{"formula": "ZrAuInGa", "sg": "Pmmm", "xc": "r2SCAN meta-GGA", "C44 [GPa]": 49.5, "C55 [GPa]": 56.1, "C66 [GPa]": 67.3}
{"formula": "Hf4NbN5", "sg": "I4/m", "xc": "r2SCAN meta-GGA", "ħω_p [eV]": 6.57, "Fermi velocity vF (rms) [×10⁵ m/s]": 9.24, "figure of merit ρ0λ [×10⁻¹⁶ Ω m²]": 10.8, "lowest plasma frequency ωp [eV]": 4.79, "maximum plasma energy ħω_p [eV]": 9.15, "ρλ product along the best axis [×10⁻¹⁶ Ω m²]": 5.71}
{"formula": "Ba2CaPt7B2", "sg": "R-3m", "xc": "r2SCAN meta-GGA", "CIE 1976 lightness": 76, "color coordinate a*": 3, "CIELAB b* (+ yellow, − blue)": 5, "chroma C*": 6}
{"formula": "C12H10Br2Te", "sg": "I41", "xc": "r2SCAN+rVV10 shifted to the HSE06 gap", "no(589 nm)": 2.17, "real part of the refractive index for E ∥ c at 589 nm": 1.91}
{"formula": "AgGa3Al", "sg": "P63mc", "xc": "r2SCAN meta-GGA", "formation energy from the elements [eV per atom]": 0.08}
{"formula": "Y2CuN", "sg": "Cmcm", "xc": "r2SCAN meta-GGA", "Re(ε) at 633 nm": 4.0, "imaginary permittivity ε″ at 633 nm": 9.0}
{"formula": "C4H13Cl2N5O2", "sg": "C2/c", "xc": "r2SCAN+rVV10", "average Bader charge of C [e]": 1.03, "average Bader charge of H [e]": 0.51, "average Bader charge of O [e]": -1.24, "average Bader charge of N [e]": -1.35, "average Bader charge of Cl [e]": -0.76}
{"formula": "Sr2HfNbO6", "sg": "P4/mmm", "xc": "r2SCAN meta-GGA", "bulk modulus B0 [GPa]": 180}
{"formula": "BaSn2Sb2", "sg": "I4/mmm", "xc": "r2SCAN+rVV10", "bare intraband plasma frequency ħω_p [eV]": 4.98, "minimum Drude plasma frequency over polarization directions [eV]": 1.49, "lowest plasmon energy ħω_pl [eV]": 11.78, "solar absorptance at zero transmittance [%]": 43, "daylight transmission at 10 nm thickness [%]": 21, "hyperbolic bandwidth [eV]": 0.15}
{"formula": "CsAu(SeO4)2", "sg": "C2/m", "xc": "r2SCAN meta-GGA", "C44 [GPa]": 12.7, "C55 [GPa]": 8.6, "C66 [GPa]": 14.2, "C15 [GPa]": 0.5, "C25 [GPa]": 7.3, "C35 [GPa]": 2.4}
{"formula": "Sc2Co3In9", "sg": "Cmcm", "xc": "r2SCAN meta-GGA", "average volume per atom [Å3/atom]": 19.4}
{"formula": "Ba2Ca2Sb2S", "sg": "I4/mmm", "xc": "r2SCAN+rVV10", "n-type DOS effective mass [mₑ]": 0.34, "effective density of states at the conduction band edge at 300 K [cm^-3]": 5e+18, "energy distance from the lowest conduction band to the next [eV]": 0.73, "effective mass of a hole (m*h) [mₑ]": 0.53, "mdh* [mₑ]": 2.0, "effective density of states at the valence band edge at 300 K [cm^-3]": 6.8e+19}
{"formula": "La2Ni3Sb4", "sg": "P-4m2", "xc": "r2SCAN meta-GGA", "imaginary dielectric function ε2 (interband only) at 3 eV": 11, "imaginary dielectric function ε2 (interband only) at 5 eV": 11}
{"formula": "pyrochlore Dy2Tc2O7", "xc": "r2SCAN meta-GGA", "number of electrons in occupied 5d states per Dy atom": 1.1, "occupied Dy 5d band centre relative to the VBM [eV]": -4.47, "number of electrons in occupied 4d states per Tc atom": 4.7, "occupied Tc 4d band centre relative to the VBM [eV]": -3.47, "number of electrons in occupied 2p states per O atom": 4.9, "occupied O 2p band centre relative to the VBM [eV]": -4.01}
{"formula": "V3BO6", "sg": "Pnma", "xc": "r2SCAN+U", "calculated change in the smallest direct energy gap per unit volumetric strain [eV]": 2.37, "normalized volume derivative of the magnetic moment, (V/M)(dM/dV)": 0.17, "K [GPa]": 199}
{"formula": "FeRhIr2", "sg": "P4/mmm", "xc": "r2SCAN meta-GGA", "magnetization M [μB per atom]": 0.00}
{"formula": "HfTi2Pd4Sb4", "sg": "I-42m", "xc": "r2SCAN meta-GGA", "hole effective mass in the ab plane [mₑ]": 0.87, "effective hole mass along the crystallographic c axis [mₑ]": 0.95}
{"formula": "C16H24CoKO10", "sg": "R3", "xc": "r2SCAN+rVV10", "Co quadrupolar coupling constant CQ (absolute value) [MHz]": 6.61, "maximum cobalt nuclear quadrupole resonance (NQR) frequency [MHz]": 1.42}
{"formula": "CaFe2(SeO3)4", "sg": "P1", "xc": "HSE06 hybrid DFT", "max abs(m) in Fe atomic spheres [μB]": 4.04}
{"formula": "ThAsTe", "sg": "P4/nmm", "xc": "r2SCAN+rVV10", "C11 [GPa]": 127, "C12 [GPa]": 57.5, "C13 [GPa]": 61.1, "C33 [GPa]": 120, "C44 [GPa]": 45.4, "C66 [GPa]": 41.1}
{"formula": "Sc2ZrN2", "sg": "Immm", "xc": "r2SCAN meta-GGA", "average Bader volume of Sc [Å3]": 10.9, "average Bader volume of Zr [Å3]": 21.0, "average Bader volume of N [Å3]": 14.1}
{"formula": "AuSe2O5", "sg": "C2/c", "xc": "r2SCAN+rVV10", "pressure derivative of the band gap [meV/GPa]": -16.0, "calculated ∂Eg/∂(ln V) [eV]": 0.45, "calculated change in the smallest direct energy gap per unit volumetric strain [eV]": 0.45, "normalized volume derivative of the magnetic moment, (V/M)(dM/dV)": -0.15, "K [GPa]": 27.9}
{"formula": "Zr4IrCu3", "sg": "R-3m", "xc": "r2SCAN meta-GGA", "wavelength of the reflectance dip [nm]": 400, "reflectivity at the dip wavelength [%]": 35}
{"formula": "Cr4Rh3Ir2", "sg": "C2/m", "xc": "r2SCAN meta-GGA", "PDOS(EF) of chromium 3d orbitals per eV per atom of Cr": 0.78, "PDOS(EF) of rhodium 4d orbitals per eV per atom of Rh": 0.71, "PDOS(EF) of iridium 5d orbitals per eV per atom of Ir": 0.66}